Within DFT (r2SCAN), Y2Rh3IrSi4 (P-4m2) is found to have a product of resistivity and electron mean free path along the least favourable axis of 20.3 ×10⁻¹⁶ Ω m².

Within DFT (r2SCAN), Fe14GaIr (Cmmm, no. 65) is found to have a Drude plasma frequency of 4.46 eV, a root-mean-square Fermi velocity of 4.34 ×10⁵ m/s, a bulk resistivity × electron mean free path of 13.6 ×10⁻¹⁶ Ω m², a min. plasma freq. of 4.08 eV, a plasma frequency along the direction where it is highest of 4.92 eV and a resistivity–mean free path product along the best axis of 10.6 ×10⁻¹⁶ Ω m².

Within DFT (r2SCAN), Au4GaZn3 (I4/mmm, no. 139) is found to have an Au 5d contribution to N(E_F) in states per eV per Au atom of 0.056, a Zn 3d contribution to N(E_F) in states per eV per Zn atom of 0.004, a Ga 4s contribution to N(E_F) in states per eV per Ga atom of 0.13 and a Ga 4p contribution to N(E_F) in states per eV per Ga atom of 0.30.

Within r²SCAN+rVV10, C13H19NO7 (P21, no. 4) is found to have a minimum H–O interatomic distance of 0.97 Å, a minimum C–H interatomic distance of 1.08 Å, a minimum C–O interatomic distance of 1.26 Å and a minimum C–N interatomic distance of 1.36 Å.